DFT results

r2SCAN on HSE06 geometries predicts that a substitutional nickel dopant in C in Fd-3m (charge 0, spin 1, about C3v symmetry, nucleus: C with 3 C at 1.51 Å and 1 Ni at 1.77 Å, 1.77 Å from the atom with the most spin) (remark: in a test radical the isotropic part was over 25% off the all-electron value) has a ¹³C Fermi contact term a of -9.20 MHz and a b(¹³C) (where A∥ = a + 2b) of -1.61 MHz.

PBEsol on HSE06 geometries predicts that Cd on Si's site in 4H-SiC in P63mc (4H polytype, charge +1, spin 3/2, on the hexagonal site of Si, about C3v symmetry, nucleus: C with 3 Si at 1.86 Å and 1 Cd at 2.18 Å, with the most spin, mean of 4 alike) has a ¹³C Fermi contact term a of 7.51 MHz, a b(¹³C) (where A∥ = a + 2b) of 9.34 MHz and a spin density integrated over the atom's Voronoi cell of 0.347 electrons.